First-principles data

We ran LDA on CSi4 in Imm2, no. 44 (ε_biax = +4.5% in the (001) plane) (remark: doubtful: the k-mesh, or the interpolation on it, may be too coarse) and found that its density of electronic states g(E) within roughly 0.2 eV on either side of the Fermi level is 0.047 states/eV per atom.
We ran PBE0 on C20H18 in C2, no. 5 and found that its calculated lowest direct bandgap is 4.846 eV.
We ran MS-B86bl on Pt4MgGa5 in Cm, no. 8 (uniaxial ε_[001] = +2%, ε⊥ = 0) and found that its density of electronic states g(E) within roughly 0.2 eV on either side of the Fermi level is 0.263 states/eV per atom.
When InAl5P2As4 in Cm, no. 8 is calculated with r2SCAN-L, the reciprocal of the direction-averaged inverse hole effective mass is 0.305 m0.
We ran HSE12s on calcium zirconate in R-3c, no. 167 and found that its calculated band gap Eg is 5.9 eV.
We ran PET-OMAD-S (machine-learned potential) on In3Al4AsBi6 in R3m (remark: without LO-TO splitting) and found that its highest-frequency Γ mode without LO–TO splitting is 294 cm-1.
We ran r²SCAN on Hg5ZnS2Te4 in P3m1, no. 156 ([1-100] axis strained uniaxially by +2%) and found that its cell length a is 4.504 Å, its unit-cell parameter c is 21.70 Å, its D_calc is 7.264 g/cm^3, its mean NN distance is 2.648 Å, its shortest center-to-vertex distance in the Hg coordination polyhedron is 2.545 Å and its longest Hg–neighbour distance in the first coordination sphere is 2.832 Å.
We ran r²SCAN on La2RuFeSi4 in Amm2, no. 38 and found that its calculated band gap Eg is 0.0 eV.